Simulation summary

Formula	System	Method	Remark	Result
oxygen interstitial near the heterointerface of an amorphous ZrO$_2$ film on amorphous Al$_2$O$_3$	d = 5.3 Å from interface 1 into a-ZrO$_2$, bonding: 3 Zr (q = +2), 3 Zr (q = -2)	TASK	one site in one model; the glass itself may hold the carrier; the defect moves or rebonds away from this site; not converged with the cell's size; its depth differs with its charge; the same calculation in HSE06 missed its lab check	(+2/0) charge transition level above the a-ZrO$_2$ VBM 0.20 eV
SF$_6$ on the (111) face of fluorinated bixbyite In$_2$O$_3$ with 3.4 bridging F/nm²	molecular adsorption, coverage 0.56 nm⁻²	RPBE-D3//r2SCAN+rVV10	not checked against measurements	binding energy to the surface (negative if bound) -0.27 eV
CCHCHCHCHC + O → CCHCHCHCC + OH reaction with all species adsorbed on Ir(100)	-	rev-vdW-DF2	-	TS C···H distance (bond cleavage) 1.31 Å; r(H···O) of the newly forming bond in the transition structure 1.38 Å; ν$_{imag}$ of the transition state (magnitude, slab frozen) 1299 1/cm; net Bader charge of the adsorbate at the transition state -1.34 e; ZPVE correction to the forward barrier height -0.10 eV
a free-standing (-111) film of 6 cation layers cut from monoclinic (P21/c) Hf0.5Zr0.5O2	Hf and Zr in alternate planes, bare, doped with 1 La for Hf and 1 F for O per 44 Å² cell, dopants in the second cation layer	r2SCAN+rVV10	not checked against measurements	average change in bond vectors upon doping, cation layer 1 counted from the surface near the dopants 0.16 Å; average change in bond vectors upon doping, cation layer 2 counted from the surface near the dopants 0.25 Å; average change in bond vectors upon doping, cation layer 3 counted from the surface near the dopants 0.10 Å; average change in bond vectors upon doping, cation layer 4 counted from the surface near the dopants 0.03 Å; average change in bond vectors upon doping, cation layer 5 counted from the surface near the dopants 0.01 Å; average change in bond vectors upon doping, cation layer 6 counted from the surface near the dopants 0.00 Å
the reaction (CH3)3CNH2* → CH3C(CH2)(CH3)NH2* + H* on Mo(110) precovered with 5.3 Br per nm²	1.12 nm² cell	RPBE//rev-vdW-DF2	the layer rearranges into a higher form than its reference, and a lower one may exist; any barrier to entering the layer is left out	TS energy vs. gas-phase reactant 1.57 eV
amorphous Ga-Zn-O with Ga:Zn = 1:5	Ga atom (bonded to 4 O at 1.81 to 1.93 Å), pristine structure from quench run 3	LAK on r2SCAN geometries	such values missed their lab check; a learned potential made the glass	C_Q (e²qQ/h) of ⁷¹Ga -19.9 MHz
reaction of adsorbed cyclo[C(O)CH$_2$CH$_2$CHCHCH$_2$CH$_2$CH] with adsorbed O to adsorbed cyclo[C(O)CH$_2$CH$_2$CCHCH$_2$CH$_2$CH] and OH on Pt(111)	-	harmonic transition-state theory on r2SCAN+rVV10//rev-vdW-DF2	the same calculation in rev-vdW-DF2 missed its lab check on barriers	log10 of the forward reaction rate per site in s⁻¹ at unit coverages and 200 °C 1.5; log10 of the forward reaction rate per site in s⁻¹ at unit coverages and 300 °C 3.6; log10 of the forward reaction rate per site in s⁻¹ at unit coverages and 400 °C 5.1; common logarithm of the rate constant of the back reaction in s⁻¹ per site, at 300 °C and unit coverages 3.1
amorphous Ga-Zn-O with Ga:Zn = 1:2	Ga atom (bonded to 4 O; 3.58 Å from the defect) at interstitial H (charge -1; as a hydroxyl; nearest metals Ga at 2.5 Å, Zn at 2.6 Å, Zn at 2.7 Å, Zn at 2.8 Å and Ga at 2.8 Å)	LAK on r2SCAN geometries	such values missed their lab check; a learned potential made the glass; metals trap two of the electrons, and in HSE06 such forms are almost never as stable as charge +1	C_Q (e²qQ/h) of ⁷¹Ga 13.0 MHz